Within DD-PBE0 on HSE06 geometries, a vacancy on the oxygen sublattice complexed with niobium at the hafnium position in monoclinic HfO₂ (charge -2, spin 1/2, on the O site with 4 Hf at a mean 2.20 Å, about C1 symmetry, nucleus: Hf with 6 O at 2.01 to 2.31 Å, 3.1 Å from the atom with the most spin) (remark: hardly checked against measurements for such a metal; the isotropic part lacks core polarization) is found to have a ¹⁷⁷Hf isotropic hyperfine parameter a_iso of -18.2 MHz and a ¹⁷⁷Hf dipolar HFC A_dip (A∥ = A_iso + 2A_dip) of 0.66 MHz.